Cd(0001) on Mg-ended KMgF3(001) (cubic perovskite structure) by r2SCAN+rVV10 (remark: this method failed a lab check: a work of adhesion's change between two substrates) → work of separation 0.37 J/m², work of adhesion (at most twice the metal's surface energy) 0.37 J/m², contact angle 102 degrees
rhombohedral Pt$_{3}$Te$_{4}$(0001)/orthorhombic MgB$_{7}$(001) by r2SCAN+rVV10 (remark: this method failed a lab check: work of separation) → work of separation 1.27 J/m²
TiN(001) on Ta2O5(110) (B-type pentoxide structure) by r2SCAN+rVV10 (remark: this method failed a lab check: a work of adhesion's change between two substrates) → work of separation 1.28 J/m², work of adhesion (at most twice the metal's surface energy) 1.28 J/m², contact angle 106 degrees
P-3m1 SrZn2As2(10-11) on P-62m SrAs(10-10) by r2SCAN+rVV10 → work of separation 1.05 J/m², shortest distance across 3.00 Å, interface dipole 0.58 eV
orthorhombic ZnGeN$_{2}$(100)/orthorhombic ScAlN$_{2}$(010) [wurtzite (10-10)] by r2SCAN+rVV10 → work of separation 3.83 J/m², shortest distance across 1.92 Å, interface dipole 2.74 eV
B2 VTc(110)/cubic PdCu$_{3}$(110) by r2SCAN+rVV10 → work of separation 3.88 J/m², shortest distance across 2.43 Å, contact potential 0.40 eV
Pnma GeS(001) on Cmc21 Si2N2O(110) by r2SCAN+rVV10 → work of separation 0.97 J/m², shortest distance across 1.84 Å, interface dipole -0.87 eV
tetragonal Ta$_{3}$B$_{2}$(100)/tetragonal InGaAs$_{2}$(100) [zincblende (110)] by r2SCAN+rVV10 (remark: this method failed a lab check: work of separation) → work of separation 2.57 J/m²